First-principles data

We ran r²SCAN+rVV10 on an F atom (in F5W; bonded to W; F-W 1.90 Å; one of 4 alike) of the adsorbed product of the step WF6 → WF5* + F* on clean InP(110) surface (areal coverage of 0.68 per square nanometer) (remark: the product may have lower forms) and found that its height z (z = 0 at the top heavy atom of the adsorbate-free surface) is 0.8 Å.